Relaxed structures from a DFT study of Cr on B's site in Al7BN8 (Cm)

They can include metastable forms and reference structures, such as a clean host or a free molecule. Learned potentials proposed many of the starting structures, and made any amorphous part.

A periodic cell (Al42B5CrN48, charge +2, net moment 1 μB), relaxed in HSE06 with forces of up to 0.29 eV/Å left:
96
Lattice="9.7657 0 0.0055 4.8829 -9.1373 0.0027 -0.0177 0 -10.5579" pbc="T T T"
Al 4.998 -6.081 -10.547
N 12.895 -6.097 -10.538
Al 9.881 -3.059 -10.544
N 8.012 -3.043 -10.54
N 3.12 -0.002 -10.53
Al 5.005 -0.002 -10.544
Al 7.346 -7.613 -9.736
N 10.368 -7.586 -9.651
Al 12.247 -7.586 -9.675
Al 2.48 -4.62 -9.656
Al 7.363 -4.52 -9.653
N 5.485 -1.553 -9.653
Al 7.364 -1.554 -9.677
Al 2.464 -1.528 -9.737
N 5.479 -7.639 -9.633
N 10.366 -4.596 -9.628
N 5.483 -4.543 -9.63
N 10.362 -1.5 -9.63
N 7.964 -7.648 -7.867
Al 9.933 -7.583 -7.875
Al 4.883 -7.547 -7.889
Al 4.946 -4.586 -7.863
Al 9.83 -4.554 -7.86
Al 5.049 -1.557 -7.877
Al 9.766 -1.592 -7.886
N 3.081 -1.491 -7.868
N 12.757 -7.49 -7.8
N 3.03 -4.732 -7.8
N 7.914 -4.409 -7.797
N 7.873 -1.65 -7.803
Cr 7.42 -9.135 -6.999
N 5.539 -6.1 -6.995
N 10.591 -6.072 -7.001
B 12.213 -6.086 -6.988
Al 7.366 -6 -6.965
Al 2.483 -3.138 -6.968
N 5.708 -3.067 -7.004
B 7.33 -3.052 -6.989
N 10.422 -3.039 -6.992
N 0.742 -0.001 -7.015
N 5.483 0 -6.987
Al 7.361 -0.001 -6.979
N 12.741 -6.096 -5.408
N 7.857 -3.044 -5.41
Al 4.87 -6.09 -5.273
N 8.014 -6.092 -5.258
Al 9.753 -3.05 -5.27
N 3.13 -3.047 -5.261
N 2.99 -0.002 -5.278
N 7.981 -0.002 -5.251
Al 9.896 -6.082 -5.247
Al 5.013 -3.058 -5.25
Al 0.066 -0.001 -5.187
Al 4.963 -0.001 -5.221
N 5.495 -7.592 -4.353
Al 2.495 -4.551 -4.359
N 5.496 -4.602 -4.359
Al 7.377 -4.589 -4.356
N 10.379 -4.538 -4.356
N 10.376 -1.547 -4.351
N 10.376 -7.625 -4.343
Al 12.258 -7.635 -4.347
Al 7.362 -7.51 -4.282
Al 2.478 -1.629 -4.286
N 5.493 -1.515 -4.345
Al 7.375 -1.506 -4.35
Al 4.95 -7.624 -2.561
Al 9.848 -7.598 -2.558
Al 4.959 -4.56 -2.578
Al 9.842 -4.579 -2.576
Al 4.964 -1.542 -2.56
Al 9.832 -1.516 -2.558
N 12.802 -7.747 -2.514
N 7.927 -7.474 -2.489
N 7.922 -4.702 -2.52
N 3.039 -4.438 -2.523
N 3.043 -1.668 -2.492
N 7.92 -1.393 -2.516
N 5.716 -6.091 -1.738
B 7.341 -6.07 -1.715
N 10.433 -6.085 -1.714
Al 12.269 -6.09 -1.702
B 2.459 -3.07 -1.718
N 5.55 -3.054 -1.716
Al 7.386 -3.05 -1.704
N 10.599 -3.047 -1.734
N 0.667 -0.001 -1.716
Al 2.504 -0.002 -1.708
N 5.713 -0.001 -1.739
B 7.339 -0.002 -1.725
N 7.866 -6.069 -0.137
N 2.983 -3.072 -0.139
N 7.866 -0.002 -0.133
Al 9.768 -6.081 -0.008
Al 4.885 -3.058 -0.01
Al 9.758 -0.001 -0.003

A periodic cell (Al42B5CrN48, charge +1, net moment 2 μB), relaxed in HSE06 with forces of up to 0.18 eV/Å left:
96
Lattice="9.7657 0 0.0055 4.8829 -9.1373 0.0027 -0.0177 0 -10.5579" pbc="T T T"
Al 5.002 -6.082 -10.543
N 12.897 -6.094 -10.536
Al 9.885 -3.056 -10.539
N 8.015 -3.044 -10.538
N 3.122 0 -10.523
Al 5.007 0 -10.541
Al 7.359 -7.603 -9.715
N 10.381 -7.585 -9.657
Al 12.254 -7.585 -9.668
N 5.498 -1.552 -9.66
Al 7.371 -1.553 -9.671
Al 2.477 -1.535 -9.716
N 5.482 -7.635 -9.634
Al 2.483 -4.618 -9.649
N 10.368 -4.596 -9.626
N 5.485 -4.542 -9.629
Al 7.366 -4.521 -9.646
N 10.366 -1.502 -9.631
Al 4.887 -7.569 -7.877
N 7.979 -7.571 -7.891
Al 9.906 -7.573 -7.882
Al 4.944 -4.587 -7.857
Al 9.827 -4.551 -7.854
N 3.097 -1.567 -7.893
Al 5.024 -1.565 -7.885
Al 9.77 -1.569 -7.874
N 12.75 -7.49 -7.797
N 3.029 -4.74 -7.796
N 7.912 -4.399 -7.793
N 7.866 -1.649 -7.8
N 5.535 -6.099 -6.994
N 10.593 -6.072 -7
B 12.213 -6.089 -6.99
Al 7.369 -6.008 -6.975
Al 2.486 -3.13 -6.978
N 5.71 -3.066 -7.003
B 7.33 -3.048 -6.992
N 10.418 -3.039 -6.991
N 0.672 0 -7.016
Cr 2.554 0 -7.015
N 5.458 0 -6.989
Al 7.345 -0.001 -6.975
N 12.745 -6.095 -5.402
N 7.862 -3.044 -5.405
Al 4.875 -6.092 -5.274
N 8.011 -6.095 -5.255
N 3.128 -3.044 -5.257
Al 9.757 -3.046 -5.271
Al 9.894 -6.085 -5.247
Al 5.011 -3.053 -5.249
Al 0.072 0 -5.214
N 3.03 -0.001 -5.209
Al 4.941 0 -5.207
N 7.973 0 -5.246
N 5.496 -4.599 -4.357
Al 7.378 -4.593 -4.361
Al 2.495 -4.546 -4.363
N 10.379 -4.538 -4.355
N 5.489 -7.591 -4.348
N 10.388 -7.618 -4.336
Al 12.262 -7.634 -4.346
Al 7.366 -7.537 -4.291
Al 2.483 -1.601 -4.293
N 5.505 -1.519 -4.339
Al 7.38 -1.503 -4.349
N 10.371 -1.546 -4.345
Al 4.954 -7.624 -2.563
Al 9.849 -7.594 -2.559
Al 4.96 -4.561 -2.579
Al 9.843 -4.576 -2.576
Al 4.966 -1.544 -2.562
Al 9.837 -1.514 -2.56
N 12.806 -7.747 -2.507
N 7.927 -7.468 -2.483
N 7.924 -4.696 -2.523
N 3.042 -4.441 -2.525
N 3.044 -1.671 -2.486
N 7.924 -1.391 -2.509
N 5.718 -6.089 -1.736
B 7.348 -6.074 -1.714
N 10.436 -6.081 -1.711
Al 12.273 -6.089 -1.7
B 2.465 -3.064 -1.716
N 5.553 -3.056 -1.714
Al 7.39 -3.049 -1.702
N 10.601 -3.048 -1.732
N 0.671 0.001 -1.714
Al 2.509 0 -1.7
N 5.714 0.001 -1.738
B 7.344 -0.001 -1.72
N 7.868 -6.064 -0.142
N 2.985 -3.075 -0.144
N 7.875 -0.001 -0.131
Al 9.77 -6.082 -0.004
Al 4.887 -3.056 -0.007
Al 0.004 0 -0.003

A periodic cell (Al42B5CrN48, net moment 3 μB), relaxed in HSE06:
96
Lattice="9.7657 0 0.0055 4.8829 -9.1373 0.0027 -0.0177 0 -10.5579" pbc="T T T"
Al -0.006 0.001 -10.557
Al 5.002 -6.084 -10.538
N 12.895 -6.092 -10.535
Al 9.882 -3.057 -10.54
N 8.011 -3.047 -10.537
N 3.116 -0.002 -10.514
Al 5.002 0 -10.538
Al 7.364 -7.589 -9.694
N 10.39 -7.586 -9.664
Al 12.258 -7.587 -9.662
Al 2.477 -1.561 -9.717
N 5.513 -1.552 -9.674
Al 7.378 -1.551 -9.668
N 5.48 -7.632 -9.631
Al 2.482 -4.616 -9.642
N 10.364 -4.597 -9.623
N 5.478 -4.539 -9.626
Al 7.362 -4.521 -9.636
N 10.359 -1.509 -9.636
N 3.126 -1.724 -7.977
Al 4.896 -7.592 -7.859
Al 9.886 -7.558 -7.887
N 8.006 -7.452 -7.927
Al 5.001 -1.593 -7.902
Al 9.777 -1.556 -7.863
N 12.745 -7.499 -7.796
N 3.024 -4.775 -7.791
Al 4.937 -4.591 -7.85
Al 9.819 -4.555 -7.848
N 7.906 -4.375 -7.786
N 7.861 -1.648 -7.802
N 5.531 -6.098 -6.991
N 10.599 -6.073 -6.995
B 12.214 -6.097 -6.998
Al 7.371 -6 -6.975
Al 2.487 -3.15 -6.994
N 5.717 -3.072 -6.999
B 7.33 -3.045 -7.001
N 10.413 -3.047 -6.991
N 0.643 -0.009 -7.023
Cr 2.621 -0.015 -7.036
N 5.42 -0.009 -6.996
Al 7.33 -0.006 -6.975
N 12.748 -6.095 -5.397
N 7.865 -3.037 -5.399
Al 4.876 -6.091 -5.274
N 3.123 -3.04 -5.26
Al 5.007 -3.046 -5.253
Al 9.761 -3.04 -5.272
Al 4.961 -9.134 -5.24
Al 9.8 -9.131 -5.191
N 12.845 -9.135 -5.24
N 8.008 -6.082 -5.245
Al 9.89 -6.085 -5.247
N 7.928 -9.115 -5.108
N 5.496 -4.593 -4.358
Al 7.379 -4.584 -4.361
Al 2.497 -4.543 -4.369
N 10.381 -4.537 -4.355
N 5.479 -7.588 -4.345
N 10.399 -7.611 -4.332
Al 12.267 -7.631 -4.344
Al 7.366 -7.54 -4.289
Al 2.486 -1.579 -4.298
N 5.512 -1.518 -4.336
Al 7.382 -1.5 -4.347
N 10.366 -1.542 -4.345
Al 4.956 -7.623 -2.564
Al 9.845 -7.589 -2.561
Al 4.961 -4.561 -2.582
Al 9.844 -4.575 -2.579
Al 4.962 -1.544 -2.564
Al 9.841 -1.511 -2.563
N 12.808 -7.748 -2.501
N 7.924 -7.448 -2.468
N 7.926 -4.686 -2.523
N 3.044 -4.448 -2.533
N 3.042 -1.678 -2.48
N 7.926 -1.387 -2.504
N 5.558 -9.135 -1.711
Al 7.396 -9.133 -1.693
N 10.593 -9.135 -1.735
B 12.23 -9.135 -1.715
N 5.714 -6.086 -1.732
B 7.352 -6.076 -1.709
N 10.437 -6.078 -1.709
Al 12.275 -6.089 -1.699
B 2.47 -3.065 -1.719
N 5.554 -3.055 -1.715
Al 7.391 -3.046 -1.701
N 10.596 -3.049 -1.734
N 2.981 -3.089 -0.171
N 12.763 -9.136 -0.129
N 7.865 -6.054 -0.148
Al 9.767 -6.083 -0.001
Al 4.883 -3.054 -0.008

A periodic cell (Al42B5CrN48, charge -1, net moment 4 μB), relaxed in HSE06:
96
Lattice="9.7657 0 0.0055 4.8829 -9.1373 0.0027 -0.0177 0 -10.5579" pbc="T T T"
Al 0.003 0 -10.555
Al 5.002 -6.08 -10.538
N 12.895 -6.086 -10.533
N 8.013 -3.051 -10.536
Al 9.885 -3.058 -10.536
N 3.12 0 -10.53
Al 5.004 0 -10.542
Al 7.367 -7.586 -9.699
N 10.41 -7.591 -9.68
Al 12.266 -7.587 -9.664
Al 2.485 -1.552 -9.703
Al 7.383 -1.551 -9.667
N 5.526 -1.547 -9.683
N 5.476 -7.627 -9.638
Al 2.482 -4.61 -9.633
N 10.36 -4.601 -9.621
N 5.478 -4.537 -9.624
Al 7.364 -4.527 -9.631
N 10.359 -1.51 -9.636
N 8.048 -7.342 -8.018
N 3.164 -1.795 -8.022
Al 4.889 -7.594 -7.859
Al 9.879 -7.547 -7.903
Al 4.997 -1.592 -7.907
Al 9.772 -1.543 -7.857
N 12.734 -7.491 -7.8
N 3.02 -4.784 -7.783
Al 4.931 -4.584 -7.846
Al 9.814 -4.555 -7.843
N 7.902 -4.354 -7.78
N 7.852 -1.646 -7.803
N 5.531 -6.094 -6.995
N 10.604 -6.069 -6.993
B 12.213 -6.096 -7.005
Al 7.376 -6.002 -6.992
Al 2.493 -3.136 -6.996
N 5.722 -3.069 -6.997
B 7.329 -3.042 -7.008
N 10.414 -3.044 -6.993
N 0.559 0 -7.021
Cr 2.603 -0.001 -7.047
N 5.409 -0.001 -6.992
Al 7.329 -0.001 -6.97
N 12.754 -6.1 -5.392
N 7.872 -3.038 -5.395
Al 4.881 -6.097 -5.277
N 8.006 -6.088 -5.25
Al 9.888 -6.091 -5.252
N 3.124 -3.05 -5.254
Al 5.006 -3.047 -5.255
Al 9.764 -3.041 -5.274
Al 0.073 0 -5.247
Al 4.902 0 -5.177
N 7.951 -0.001 -5.231
N 3.076 0 -4.971
Al 2.498 -4.55 -4.372
N 5.499 -4.596 -4.359
Al 7.381 -4.587 -4.369
N 10.382 -4.542 -4.357
N 5.476 -7.59 -4.342
Al 7.37 -7.555 -4.284
N 10.406 -7.605 -4.328
Al 12.267 -7.632 -4.341
Al 2.487 -1.583 -4.288
N 5.524 -1.532 -4.331
Al 7.385 -1.506 -4.344
N 10.359 -1.548 -4.34
Al 4.958 -7.623 -2.564
Al 9.838 -7.588 -2.564
Al 4.96 -4.562 -2.584
Al 9.842 -4.576 -2.581
Al 4.955 -1.55 -2.568
Al 9.842 -1.515 -2.561
N 12.809 -7.75 -2.495
N 7.919 -7.43 -2.459
N 7.926 -4.677 -2.533
N 3.044 -4.461 -2.536
N 3.036 -1.707 -2.463
N 7.927 -1.387 -2.498
N 5.709 -6.083 -1.734
B 7.356 -6.074 -1.707
N 10.436 -6.078 -1.708
Al 12.274 -6.091 -1.696
B 2.473 -3.064 -1.71
N 5.553 -3.059 -1.711
N 10.592 -3.055 -1.731
Al 7.391 -3.047 -1.699
N 0.678 0 -1.717
Al 2.518 0 -1.711
N 5.709 0 -1.744
B 7.35 0 -1.718
N 7.859 -6.046 -0.17
N 2.976 -3.092 -0.173
N 7.89 0 -0.135
Al 9.759 -6.09 0.002
Al 4.877 -3.049 -0.001

A periodic cell (Al42B5CrN48, charge -2, net moment 5 μB), relaxed in HSE06:
96
Lattice="9.7657 0 0.0055 4.8829 -9.1373 0.0027 -0.0177 0 -10.5579" pbc="T T T"
Al 5.003 -6.075 -10.538
Al 9.734 -6.1 -10.546
N 12.895 -6.078 -10.533
N 8.013 -3.059 -10.536
Al 9.886 -3.063 -10.535
Al 4.852 -3.038 -10.549
Al 0.008 0 -10.549
N 3.125 0 -10.543
Al 5.006 -0.001 -10.544
Al 7.372 -7.6 -9.678
N 10.418 -7.598 -9.684
Al 12.267 -7.58 -9.662
Al 7.384 -1.557 -9.665
Al 2.489 -1.538 -9.681
N 5.536 -1.54 -9.687
N 5.475 -7.621 -9.642
Al 2.483 -4.6 -9.627
N 10.36 -4.606 -9.621
N 5.477 -4.532 -9.624
Al 7.366 -4.537 -9.624
N 10.359 -1.516 -9.64
N 8.097 -7.297 -8.044
N 3.215 -1.842 -8.048
Al 4.875 -7.577 -7.864
Al 9.894 -7.579 -7.888
Al 5.013 -1.56 -7.891
Al 9.759 -1.559 -7.861
N 12.73 -7.454 -7.81
N 3.016 -4.779 -7.779
Al 4.926 -4.568 -7.844
Al 9.809 -4.571 -7.841
N 7.898 -4.359 -7.776
N 7.849 -1.683 -7.813
Cr 2.489 -0.003 -7.067
N 5.531 -6.083 -6.997
N 10.608 -6.071 -6.99
B 12.209 -6.097 -7.021
Al 7.381 -6.019 -6.995
Al 2.498 -3.119 -6.998
N 5.726 -3.067 -6.993
N 10.415 -3.054 -6.996
B 7.326 -3.041 -7.023
N 0.341 0.001 -7.024
N 5.531 -0.001 -6.991
Al 7.427 0 -6.965
N 12.76 -6.102 -5.382
N 7.878 -3.036 -5.386
Al 4.884 -6.1 -5.278
Al 9.889 -6.092 -5.255
N 3.126 -3.056 -5.251
Al 5.007 -3.047 -5.258
Al 9.767 -3.038 -5.276
N 8.008 -6.082 -5.248
Al 0.056 0 -5.238
Al 4.912 -0.001 -5.218
N 7.942 0 -5.187
N 3.109 0 -4.943
Al 2.5 -4.553 -4.374
N 5.5 -4.597 -4.358
Al 7.382 -4.585 -4.371
N 10.383 -4.541 -4.355
N 5.48 -7.589 -4.339
Al 7.376 -7.564 -4.302
N 10.405 -7.601 -4.329
Al 12.26 -7.628 -4.333
Al 2.493 -1.574 -4.305
N 5.523 -1.537 -4.332
Al 7.377 -1.51 -4.336
N 10.363 -1.548 -4.337
Al 4.96 -7.622 -2.564
Al 9.831 -7.591 -2.572
Al 4.957 -4.56 -2.584
Al 9.84 -4.578 -2.581
Al 4.948 -1.547 -2.576
Al 9.844 -1.516 -2.561
N 12.81 -7.747 -2.486
N 7.913 -7.424 -2.463
N 7.925 -4.674 -2.534
N 3.043 -4.464 -2.536
N 3.03 -1.713 -2.466
N 7.928 -1.391 -2.489
N 5.705 -6.08 -1.735
B 7.356 -6.078 -1.706
N 10.43 -6.081 -1.705
Al 12.27 -6.089 -1.693
B 2.473 -3.06 -1.709
N 5.547 -3.056 -1.708
N 10.588 -3.058 -1.732
Al 7.387 -3.048 -1.696
N 0.678 0 -1.716
Al 2.52 0 -1.719
N 5.709 0 -1.748
B 7.353 0 -1.711
N 7.853 -6.051 -0.174
N 2.971 -3.087 -0.178
N 7.896 0 -0.131

A periodic cell (Al42B5CrN48, charge -3, net moment 4 μB), relaxed in HSE06 with forces of up to 0.11 eV/Å left:
96
Lattice="9.7657 0 0.0055 4.8829 -9.1373 0.0027 -0.0177 0 -10.5579" pbc="T T T"
N 7.976 -9.127 -10.506
N 7.986 -3.061 -10.519
Al 9.859 -3.041 -10.534
Al 4.976 -0.016 -10.539
Al 7.359 -7.572 -9.695
N 10.396 -7.596 -9.701
Al 12.259 -7.588 -9.736
Al 2.478 -4.611 -9.708
N 5.503 -1.558 -9.662
Al 2.47 -1.534 -9.659
N 5.47 -7.619 -9.639
N 10.352 -4.593 -9.643
N 5.476 -4.546 -9.625
Al 7.359 -4.542 -9.625
Al 7.361 -1.568 -9.635
N 10.342 -1.501 -9.619
N 8.032 -7.344 -8.01
N 3.148 -1.775 -7.971
Al 4.869 -7.581 -7.862
Al 9.871 -7.546 -7.922
N 12.723 -7.507 -7.882
N 3.01 -4.765 -7.869
Al 9.809 -4.552 -7.862
Al 4.982 -1.589 -7.884
Al 4.92 -4.593 -7.848
N 7.896 -4.356 -7.774
N 7.841 -1.648 -7.775
Al 9.759 -1.542 -7.844
B 12.212 -6.091 -7.082
N 5.418 -9.13 -7.017
Cr 7.461 -9.12 -7.02
N 10.295 -9.128 -6.99
Al 12.216 -9.105 -6.954
N 5.518 -6.092 -6.976
N 10.577 -6.065 -7.041
Al 7.363 -6.002 -6.973
Al 2.496 -3.165 -6.979
N 5.712 -3.071 -6.99
B 7.327 -3.037 -6.99
N 10.411 -3.047 -6.995
N 12.717 -6.104 -5.618
N 7.88 -3.031 -5.393
Al 9.92 -6.092 -5.261
Al 9.782 -3.053 -5.263
Al 4.937 -9.132 -5.236
Al 9.806 -9.129 -5.163
N 12.82 -9.091 -5.203
Al 4.814 -6.099 -5.227
N 8.021 -6.091 -5.246
N 3.115 -3.101 -5.227
Al 4.993 -3.056 -5.243
N 3.092 -0.015 -4.968
N 5.5 -7.609 -4.354
N 5.52 -4.585 -4.365
Al 7.389 -4.59 -4.356
N 10.4 -4.549 -4.359
Al 7.381 -7.564 -4.276
N 10.425 -7.601 -4.33
Al 12.327 -7.491 -4.262
Al 2.56 -4.691 -4.287
Al 2.491 -1.606 -4.275
N 5.52 -1.537 -4.328
Al 7.384 -1.484 -4.334
N 10.357 -1.546 -4.339
Al 4.855 -7.565 -2.594
Al 9.877 -7.601 -2.563
Al 4.858 -4.623 -2.608
Al 9.882 -4.566 -2.58
Al 4.932 -1.574 -2.56
Al 9.82 -1.491 -2.555
N 7.945 -7.427 -2.454
N 7.951 -4.694 -2.525
N 7.912 -1.466 -2.492
N 12.744 -7.971 -2.397
N 2.976 -4.23 -2.428
N 3.02 -1.628 -2.446
Al 12.35 -6.089 -1.91
N 5.535 -9.098 -1.72
Al 7.376 -9.095 -1.7
N 5.748 -6.085 -1.725
B 7.369 -6.074 -1.711
N 10.471 -6.079 -1.728
N 5.529 -3.098 -1.718
Al 7.367 -3.093 -1.698
B 2.465 -2.989 -1.684
N 10.553 -3.007 -1.711
N 5.672 -0.051 -1.722
B 7.335 -0.08 -1.692
N 7.88 -6.046 -0.163
N 12.906 -6.088 -0.069
N 2.965 -3.035 -0.128
N 7.875 -0.056 -0.093
Al 4.887 -9.131 0
Al 5.006 -6.081 -0.005
Al 9.784 -6.087 -0.032
Al 4.863 -3.057 -0.007

A periodic cell (Al42B5CrN48, charge +3), relaxed in DD-RSH-CAM with forces of up to 0.20 eV/Å left:
96
Lattice="9.7657 0 0.0055 4.8829 -9.1373 0.0027 -0.0177 0 -10.5579" pbc="T T T"
Al 4.995 -6.076 -10.549
N 12.892 -6.096 -10.535
Al 9.878 -3.062 -10.547
N 8.009 -3.042 -10.537
N 3.121 0 -10.535
Al 5.005 0 -10.547
Al 7.342 -7.615 -9.766
Al 2.459 -1.523 -9.768
Al 12.244 -7.586 -9.681
Al 2.478 -4.62 -9.653
Al 7.362 -4.519 -9.651
Al 7.36 -1.553 -9.684
N 5.486 -7.639 -9.637
N 10.36 -7.587 -9.644
N 10.367 -4.592 -9.627
N 5.484 -4.545 -9.63
N 5.477 -1.55 -9.647
N 10.369 -1.498 -9.634
Al 9.975 -7.592 -7.866
Al 4.871 -7.511 -7.915
Al 4.95 -4.578 -7.865
Al 9.833 -4.559 -7.862
Al 9.753 -1.627 -7.912
Al 5.092 -1.544 -7.869
N 7.934 -7.699 -7.821
N 12.762 -7.49 -7.802
N 3.036 -4.723 -7.797
N 7.918 -4.416 -7.794
N 7.877 -1.648 -7.805
N 3.052 -1.44 -7.823
N 5.538 -6.098 -6.992
N 10.588 -6.071 -6.993
B 12.216 -6.081 -6.977
N 5.705 -3.065 -6.997
B 7.333 -3.056 -6.979
N 10.421 -3.039 -6.989
N 0.789 -0.001 -7.018
Cr 2.509 -0.001 -7.003
N 5.523 0.001 -6.987
Al 7.384 0 -6.978
Al 7.355 -5.979 -6.942
Al 2.472 -3.159 -6.945
N 12.739 -6.095 -5.404
N 7.855 -3.044 -5.407
Al 4.865 -6.088 -5.27
N 8.014 -6.089 -5.251
N 3.131 -3.049 -5.254
Al 9.748 -3.05 -5.267
N 2.999 -0.001 -5.346
Al 9.897 -6.077 -5.238
Al 5.014 -3.06 -5.241
Al 0.062 -0.001 -5.155
Al 4.992 0 -5.235
N 7.989 0 -5.249
N 5.502 -7.591 -4.354
N 5.499 -4.604 -4.358
N 10.382 -4.533 -4.354
N 10.374 -7.626 -4.347
Al 12.257 -7.633 -4.344
Al 7.357 -7.486 -4.268
Al 2.495 -4.554 -4.347
Al 7.378 -4.584 -4.345
Al 2.473 -1.653 -4.271
N 5.491 -1.512 -4.349
Al 7.375 -1.505 -4.346
N 10.384 -1.546 -4.35
Al 4.952 -7.622 -2.555
Al 9.855 -7.598 -2.558
Al 4.962 -4.554 -2.577
Al 9.844 -4.582 -2.573
Al 4.971 -1.54 -2.56
Al 9.835 -1.516 -2.552
N 12.807 -7.743 -2.516
N 7.934 -7.481 -2.491
N 7.924 -4.701 -2.515
N 3.042 -4.439 -2.517
N 3.05 -1.659 -2.494
N 7.924 -1.395 -2.518
N 5.716 -6.088 -1.735
B 7.337 -6.064 -1.717
N 10.433 -6.086 -1.709
Al 12.267 -6.09 -1.7
B 2.455 -3.076 -1.72
N 5.551 -3.05 -1.712
Al 7.385 -3.049 -1.702
N 10.6 -3.048 -1.732
N 0.668 0 -1.713
Al 2.503 -0.001 -1.715
N 5.714 0.001 -1.737
B 7.339 -0.001 -1.73
N 7.868 -6.067 -0.131
N 2.986 -3.073 -0.133
N 7.861 -0.001 -0.131
Al 9.768 -6.078 -0.004
Al 4.886 -3.06 -0.008
Al 9.75 -0.001 -0.007

A periodic cell (Al42B5CrN48, charge +2, net moment 1 μB), relaxed in DD-RSH-CAM:
96
Lattice="9.7657 0 0.0055 4.8829 -9.1373 0.0027 -0.0177 0 -10.5579" pbc="T T T"
Al 4.994 -6.081 -10.547
N 12.89 -6.095 -10.536
Al 9.877 -3.058 -10.544
N 8.007 -3.045 -10.538
N 3.118 -0.001 -10.535
Al 5.002 -0.001 -10.543
Al 7.342 -7.616 -9.74
Al 12.246 -7.585 -9.674
Al 2.477 -4.618 -9.655
Al 7.36 -4.522 -9.652
N 5.484 -1.552 -9.651
Al 7.362 -1.555 -9.676
Al 2.459 -1.524 -9.742
N 5.476 -7.638 -9.636
N 10.367 -7.587 -9.648
N 10.364 -4.595 -9.63
N 5.482 -4.544 -9.633
N 10.359 -1.502 -9.633
N 7.964 -7.652 -7.868
Al 9.937 -7.588 -7.87
Al 4.888 -7.544 -7.889
Al 4.951 -4.584 -7.863
Al 9.833 -4.556 -7.861
Al 5.054 -1.55 -7.873
Al 9.771 -1.596 -7.886
N 3.081 -1.489 -7.871
N 12.764 -7.49 -7.801
N 3.034 -4.727 -7.8
N 7.917 -4.415 -7.798
N 7.88 -1.649 -7.804
N 5.54 -6.097 -6.996
N 10.592 -6.074 -6.999
B 12.216 -6.084 -6.985
Al 7.365 -6 -6.96
Al 2.481 -3.139 -6.963
N 5.709 -3.064 -7.003
B 7.333 -3.053 -6.987
N 10.423 -3.043 -6.993
N 0.744 -0.002 -7.016
Cr 2.537 -0.001 -7.005
N 5.503 0 -6.989
Al 7.372 -0.001 -6.977
N 12.743 -6.095 -5.402
N 7.86 -3.044 -5.405
Al 4.872 -6.089 -5.275
N 8.013 -6.09 -5.255
Al 9.755 -3.05 -5.273
N 3.13 -3.05 -5.258
N 2.988 -0.002 -5.281
Al 9.895 -6.084 -5.246
Al 5.012 -3.056 -5.249
Al 0.067 -0.002 -5.188
Al 4.965 -0.001 -5.233
N 7.983 -0.001 -5.247
N 5.49 -7.592 -4.351
N 5.493 -4.6 -4.359
Al 7.373 -4.591 -4.356
Al 2.491 -4.549 -4.358
N 10.376 -4.539 -4.356
Al 7.372 -1.504 -4.351
N 10.373 -7.628 -4.344
Al 12.254 -7.636 -4.348
Al 7.356 -7.507 -4.285
Al 2.473 -1.633 -4.288
N 5.491 -1.511 -4.348
N 10.373 -1.547 -4.348
Al 4.95 -7.623 -2.559
Al 9.849 -7.597 -2.559
Al 4.96 -4.556 -2.578
Al 9.843 -4.583 -2.575
Al 4.966 -1.542 -2.562
Al 9.834 -1.516 -2.555
N 12.803 -7.744 -2.516
N 7.928 -7.478 -2.494
N 7.922 -4.699 -2.521
N 3.04 -4.442 -2.523
N 3.044 -1.663 -2.496
N 7.921 -1.396 -2.518
N 5.714 -6.088 -1.736
B 7.341 -6.071 -1.717
N 10.433 -6.087 -1.711
Al 12.268 -6.091 -1.7
B 2.458 -3.069 -1.72
N 5.55 -3.052 -1.714
N 10.597 -3.05 -1.733
Al 7.385 -3.05 -1.703
N 0.666 -0.001 -1.716
Al 2.5 -0.002 -1.708
N 5.711 -0.001 -1.737
B 7.339 -0.002 -1.726
N 7.866 -6.071 -0.137
N 2.983 -3.07 -0.139
N 7.864 -0.002 -0.131
Al 9.768 -6.082 -0.007
Al 4.885 -3.058 -0.01
Al 9.756 -0.002 -0.005
